DFT results

SrCu4O3 (Pbcn) by r²SCAN -> density 5.81 g/cm³, energy above competing phases 37 meV/atom, cohesive energy 4.36 eV/atom